DFT results

Task: estimate the rev-vdW-DF2 result for GaEt3 adsorbed on bare Ru(0001) (molecularly adsorbed at 0.99 per nm²) (remark: at best metastable, as a reacted form is lower in r2SCAN+rVV10).
Answer: shortest bond from adsorbate Ga to surface Ru 2.62 Å